Simulation summary

harmonic transition-state theory on r2SCAN+rVV10//rev-vdW-DF2 predicts that the reaction Co(acac)3* → Co(CH3C(O)CHC(CH2)O)(acac)2* + H* on Co/Si-terminated CoSi(100) (acac: acetylacetonate) (remark: the same calculation in rev-vdW-DF2 missed its lab check on barriers; the slab's lower magnetic state isn't used) has a log10 kf(200 °C) in s⁻¹ of 5.5, a log10 kf(300 °C) in s⁻¹ of 6.6, a log10 kf(400 °C) in s⁻¹ of 7.4, a base-10 logarithm of the per-site reverse rate constant in s⁻¹ at 300 °C and unit coverages of -2.1 and a common logarithm of the reaction probability per molecule striking the surface from the gas at 300 °C of 0.0.
harmonic transition-state theory on r2SCAN+rVV10//rev-vdW-DF2 gives CH2NH* dissociation to CH2N* and H* on NiSi(010) with mixed Ni/Si termination (indexed with b < a < c) (remark: the same calculation in rev-vdW-DF2 missed its lab check on barriers) a log10 kf(200 °C) in s⁻¹ of -4.8, a log10 kf(300 °C) in s⁻¹ of -1.7, a log10 kf(400 °C) in s⁻¹ of 0.6, a base-10 logarithm of the per-site reverse rate constant in s⁻¹ at 300 °C and unit coverages of 1.7 and a common logarithm of the reaction probability per molecule striking the surface from the gas at 300 °C of 0.0.
harmonic transition-state theory on rev-vdW-DF2 gives dissociation of adsorbed H2 into 2 adsorbed H atoms on Ir(111) at an O precoverage of 9.7 nm⁻² (surface cell area 1.03 nm²) (remark: this method missed its lab check on clean surfaces' barriers; the barrier may be too high, as the path starts above the reactants' lowest state; a stray imaginary mode, so a lower structure may lie near; the layer rearranges into a higher form than its reference, and a lower one may exist; the search may have missed a lower arrangement of the layer; DFT didn't follow the whole path) a log10 kf(200 °C) in s⁻¹ of 7.6, a log10 kf(300 °C) in s⁻¹ of 8.4, a log10 kf(400 °C) in s⁻¹ of 8.9 and a decadic logarithm of the reactive sticking coefficient at 300 °C in the absence of blocking by the layer of -3.3.
harmonic transition-state theory on rev-vdW-DF2 gives the reaction CH3N* → CH2N* + H* on Si-terminated tetragonal MoSi2(112) (remark: this method missed its lab check on barriers; the surface itself rearranges; the barrier may be too low, as DFT didn't follow the whole path) a log10 kf(200 °C) in s⁻¹ of -0.9, a log10 kf(300 °C) in s⁻¹ of 1.5, a log10 kf(400 °C) in s⁻¹ of 3.2 and a base-10 logarithm of the per-site reverse rate constant in s⁻¹ at 300 °C and unit coverages of 3.1.
harmonic transition-state theory on RPBE//rev-vdW-DF2 predicts that splitting of Al(C2H5)3* into Al(C2H5)2* + C2H5* on the mixed aluminum/scandium-terminated Al3Sc(111) surface has a log10 kf(200 °C) in s⁻¹ of 9.4, a log10 kf(300 °C) in s⁻¹ of 9.9, a log10 kf(400 °C) in s⁻¹ of 10.2, a base-10 logarithm of the per-site reverse rate constant in s⁻¹ at 300 °C and unit coverages of 7.1 and a common logarithm of the reaction probability per molecule striking the surface from the gas at 300 °C of -8.2.
harmonic transition-state theory on rev-vdW-DF2 predicts that the reaction Ni(EtCp)2* → Ni(cyclo[C(CHCH3)CHCHCHCH])(EtCp)* + H* on Ni-terminated δ-Ni2Si(100) (axes b < a < c) precovered with 22.9 Ni per nm² (surface cell area 1.57 nm²) (remark: this method missed its lab check on clean surfaces' barriers; may be too fast, as any rise to the separated fragments isn't counted) has a log10 kf(200 °C) in s⁻¹ of 12.1, a log10 kf(300 °C) in s⁻¹ of 12.2, a log10 kf(400 °C) in s⁻¹ of 12.3 and a common logarithm of the reaction probability per molecule striking the surface from the gas at 300 °C of 0.0.
harmonic transition-state theory on r2SCAN+rVV10//rev-vdW-DF2 gives the reaction SiCl* + H* → HCl* + Si* on Si-terminated PtSi(011) (axes b < a < c) (remark: the same calculation in rev-vdW-DF2 missed its lab check on barriers) a log10 k_fwd (s⁻¹ per site, unit coverages) at 200 °C of -7.3, a log10 k_fwd (s⁻¹ per site, unit coverages) at 300 °C of -3.7, a log10 k_fwd (s⁻¹ per site, unit coverages) at 400 °C of -1.1 and a base-10 logarithm of the per-site reverse rate constant in s⁻¹ at 300 °C and unit coverages of 10.5.
harmonic transition-state theory on optB88-vdW//rev-vdW-DF2 predicts that the reaction HMe-amd* → Me-amd* + H* on Al-terminated RuAl(100) (HMe-amd: N,N'-dimethylacetamidine, Me-amd: N,N'-dimethylacetamidinate) (remark: the same calculation in rev-vdW-DF2 missed its lab check on barriers) has a log10 kf(200 °C) in s⁻¹ of 5.2, a log10 kf(300 °C) in s⁻¹ of 6.8, a log10 kf(400 °C) in s⁻¹ of 8.0, a base-10 logarithm of the per-site reverse rate constant in s⁻¹ at 300 °C and unit coverages of -2.2 and a common logarithm of the reaction probability per molecule striking the surface from the gas at 300 °C of 0.0.
harmonic transition-state theory on r2SCAN+rVV10//rev-vdW-DF2 predicts that breakdown of Mo(CH2CHCHCH2)2 already adsorbed on molybdenum (110) into Mo(CH2CHCHCH2)* and CH2CHCHCH2* (remark: the same calculation in rev-vdW-DF2 missed its lab check on barriers; the barrier may be too low, as DFT didn't follow the whole path; the barrier may be far too high, as the path may not begin at the reactant's lowest pose) has a log10 kf(200 °C) in s⁻¹ of 0.9, a log10 kf(300 °C) in s⁻¹ of 3.0, a log10 kf(400 °C) in s⁻¹ of 4.5 and a base-10 logarithm of the per-site reverse rate constant in s⁻¹ at 300 °C and unit coverages of 1.6.
harmonic transition-state theory on RPBE//rev-vdW-DF2 predicts that the reaction RuO(cymene)* → RuO* + cymene* on Ru(10-15) (cymene: p-cymene) (remark: a bond is so stretched that an adsorbate may be little more than its pieces; the path may not begin at the reactant's pose) has a log10 kf(200 °C) in s⁻¹ of 10.8, a log10 kf(300 °C) in s⁻¹ of 11.3 and a log10 kf(400 °C) in s⁻¹ of 11.6.
harmonic transition-state theory on r2SCAN+rVV10//rev-vdW-DF2 predicts that SiCl3CH3* → CH3* + SiCl3* on TiSi(210) (Si-term., b < c < a) (remark: the same calculation in rev-vdW-DF2 missed its lab check on barriers; a lower path, on which other bonds change too, may exist) has a log10 kf(200 °C) in s⁻¹ of -10.7, a log10 kf(300 °C) in s⁻¹ of -6.7, a log10 kf(400 °C) in s⁻¹ of -3.8, a base-10 logarithm of the per-site reverse rate constant in s⁻¹ at 300 °C and unit coverages of -9.7 and a common logarithm of the reaction probability per molecule striking the surface from the gas at 300 °C of -17.7.
harmonic transition-state theory on r2SCAN+rVV10//rev-vdW-DF2 predicts that CH2N* dissociation to CH2* + N* on the IrAl(110) surface exposing both Al and Ir (remark: the same calculation in rev-vdW-DF2 missed its lab check on barriers) has a log10 kf(200 °C) in s⁻¹ of -9.5, a log10 kf(300 °C) in s⁻¹ of -5.5, a log10 kf(400 °C) in s⁻¹ of -2.7 and a base-10 logarithm of the per-site reverse rate constant in s⁻¹ at 300 °C and unit coverages of 0.4.